Computed values

With r2SCAN+rVV10, we obtain for monoclinic ordered In0.5Al0.5N (space group Cm, no. 8) a heat of formation of -0.9 eV per atom.

With r2SCAN meta-GGA, we obtain for cubic Zr3Au4Sn4 (space group P-43m, no. 215) a D_calc of 9.55 g cm⁻³, a formation energy with respect to competing phases of 20 meV/atom and an energy of cohesion of 4.48 eV per atom.

With HSE06 hybrid DFT, we obtain for K2PdSe2 (space group C2/m) a calculated band gap of 1.8 eV.

With r2SCAN0, we obtain for rhombohedral SrPtF6 (space group R-3, no. 148) a cell volume per atom of 16 Å³ per atom.

Calculations on tetragonal Sr2LaV2O7 (space group P4bm, no. 100) with r2SCAN meta-GGA yield a heat of formation of -3.2 eV per atom.

Calculations on cubic Mn4GaSe4S4 (space group F-43m, no. 216) with HSE06 hybrid DFT yield a calculated band gap of 0.0 eV.

Calculations on rhombohedral Sr4IrO6 (space group R-3c, no. 167) with r2SCAN meta-GGA yield a D_calc of 6.51 g cm⁻³, a formation energy with respect to competing phases of -22 meV/atom and an energy of cohesion of 5.35 eV per atom.

With DFT (PBEsol), we obtain for hexagonal CsNiV3O9 (space group P-6c2, no. 188) a cell volume per atom of 16 Å³ per atom.